TaBe2C2 in P-3m1 by r2SCAN → K<sub>0</sub> 263 GPa